{"compound": "LiH2As3O9", "space_group": "#14", "method": "DFT (r2SCAN)", "m*_DOS (electrons) [m₀]": 0.60, "effective density of states in the conduction band at 300 K [per cm³]": 1.2e+19, "energy distance from the lowest conduction band to the next [eV]": 1.09, "hole effective mass [m₀]": 15, "density-of-states mass md* for holes [m₀]": 11, "valence band effective density of states Nv at 300 K [per cm³]": 8.7e+20}
{"compound": "Rb2ZnPu3O12", "space_group": "#166", "method": "DFT (r2SCAN)", "m*_DOS (electrons) [m₀]": 12, "effective density of states in the conduction band at 300 K [per cm³]": 9.9e+20, "splitting between the lowest CB and the next like-spin CB [eV]": 0.00, "hole effective mass [m₀]": 15, "density-of-states mass md* for holes [m₀]": 8.2, "valence band effective density of states Nv at 300 K [per cm³]": 5.9e+20}
{"compound": "PdTiO4", "space_group": "#109", "method": "DFT (r2SCAN)", "m*_DOS (electrons) [m₀]": 1.5, "effective density of states in the conduction band at 300 K [per cm³]": 4.6e+19, "energy distance from the lowest conduction band to the next [eV]": 0.21, "hole effective mass [m₀]": 2.1, "density-of-states mass md* for holes [m₀]": 3.2, "valence band effective density of states Nv at 300 K [per cm³]": 1.4e+20}
{"compound": "2H-plumbous iodide", "method": "r²SCAN+rVV10", "m*_DOS (electrons) [m₀]": 0.45, "effective density of states in the conduction band at 300 K [per cm³]": 7.6e+18, "energy distance from the lowest conduction band to the next [eV]": 0.80, "hole effective mass [m₀]": 1.1, "density-of-states mass md* for holes [m₀]": 1.1, "valence band effective density of states Nv at 300 K [per cm³]": 3.1e+19}
{"compound": "NaTl2TiCl6", "space_group": "#2", "method": "r²SCAN+U+rVV10", "m*_DOS (electrons) [m₀]": 6.3, "effective density of states in the conduction band at 300 K [per cm³]": 3.9e+20, "splitting between the lowest CB and the next like-spin CB [eV]": 0.02, "hole effective mass [m₀]": 6.9, "density-of-states mass md* for holes [m₀]": 5.5, "valence band effective density of states Nv at 300 K [per cm³]": 3.2e+20}
{"compound": "Bi3AlO6", "space_group": "#36", "method": "DFT (r2SCAN)", "m*_DOS (electrons) [m₀]": 1.3, "effective density of states in the conduction band at 300 K [per cm³]": 3.9e+19, "energy distance from the lowest conduction band to the next [eV]": 0.00, "hole effective mass [m₀]": 2.5, "density-of-states mass md* for holes [m₀]": 3.6, "valence band effective density of states Nv at 300 K [per cm³]": 1.7e+20}
{"compound": "Gd3ONSe2", "space_group": "#12", "method": "DFT (r2SCAN)", "m*_DOS (electrons) [m₀]": 1.5, "effective density of states in the conduction band at 300 K [per cm³]": 4.8e+19, "splitting between the lowest CB and the next like-spin CB [eV]": 0.05, "hole effective mass [m₀]": 1.6, "density-of-states mass md* for holes [m₀]": 2.8, "valence band effective density of states Nv at 300 K [per cm³]": 1.2e+20}
{"compound": "KNp(AsO4)2", "space_group": "#12", "method": "DFT (r2SCAN)", "m*_DOS (electrons) [m₀]": 7.5, "effective density of states in the conduction band at 300 K [per cm³]": 5.2e+20, "splitting between the lowest CB and the next like-spin CB [eV]": 0.00, "exchange splitting between the conduction band minima of the two spin channels [eV]": 0.56, "hole effective mass [m₀]": 6.3, "density-of-states mass md* for holes [m₀]": 6.6}
{"compound": "Rb2Ce2MgS6", "space_group": "C2/m", "method": "r²SCAN+rVV10", "m*_DOS (electrons) [m₀]": 27, "effective density of states in the conduction band at 300 K [per cm³]": 3.4e+21, "energy distance from the lowest conduction band to the next [eV]": 0.00, "hole effective mass [m₀]": 3.5, "density-of-states mass md* for holes [m₀]": 8.3, "valence band effective density of states Nv at 300 K [per cm³]": 6e+20}
{"compound": "trinickel bis(arsenate)", "space_group": "#2", "method": "r²SCAN+U", "m*_DOS (electrons) [m₀]": 0.41, "effective density of states in the conduction band at 300 K [per cm³]": 6.5e+18, "splitting between the lowest CB and the next like-spin CB [eV]": 0.55, "hole effective mass [m₀]": 8.3, "density-of-states mass md* for holes [m₀]": 9.9, "valence band effective density of states Nv at 300 K [per cm³]": 7.8e+20}
{"compound": "Tl3YCl6", "space_group": "C2", "method": "r²SCAN+rVV10", "m*_DOS (electrons) [m₀]": 1.0, "effective density of states in the conduction band at 300 K [per cm³]": 2.7e+19, "energy distance from the lowest conduction band to the next [eV]": 0.53, "hole effective mass [m₀]": 2.7, "density-of-states mass md* for holes [m₀]": 7.0, "valence band effective density of states Nv at 300 K [per cm³]": 4.7e+20}
{"compound": "RbCaIBr2", "space_group": "#99", "method": "r²SCAN+rVV10", "m*_DOS (electrons) [m₀]": 0.37, "effective density of states in the conduction band at 300 K [per cm³]": 5.8e+18, "energy distance from the lowest conduction band to the next [eV]": 0.28, "hole effective mass [m₀]": 1.7, "density-of-states mass md* for holes [m₀]": 6.2, "valence band effective density of states Nv at 300 K [per cm³]": 3.8e+20}